Simulation summary

Lu3AlN [Pm-3m] by r2SCAN meta-GGA -> calculated band gap 0.00 eV
BaMg2As2 [I4/mmm] by HSEsol -> magnetic moment 0.00 μB per atom